Calculated properties

Cu (111), bare, (2,4-dimethylpentadienyl)(ethylcyclopentadienyl)ruthenium adsorbed on a full inhibitor layer of acetylacetone (enol) (bound by Hacac → C5H7O2* + ½ H2; 2.7 per nm²), less one molecule per cell,, supercell area 1.48 nm², p_gas = 10 Pa / transition-state theory on r2SCAN+rVV10 (remark: not checked against measurements; with estimated vibrations) / log10(θ) at adsorption-desorption equilibrium for the intact molecule, 250 °C, reactions ignored -4.8